Simulation summary

Compound, Symmetry, Case, Method, Remark, Result
Al2Cu, I4/mcm, "interstitial O paired with Ti substituting for Al, θ phase structure, 96-site supercell, 3.68 Å apart, sharing 1 host neighbour, O beside 4 Al", r2SCAN, "not checked against measurements; the interaction reaches far, so further shells and periodic images may matter", binding energy (positive if they attract) 0.090 eV
single Mo atom on freestanding InSe monolayer with one Se vacancy in the top Se layer, -, -, r2SCAN+rVV10, this method missed its lab check, "binding energy (at its deepest site, against the free atom, positive if bound) 4.34 eV; energy relative to bulk Mo (at its deepest site) 1.65 eV; energy relative to an adatom on the pristine sheet (at its deepest site) -3.46 eV"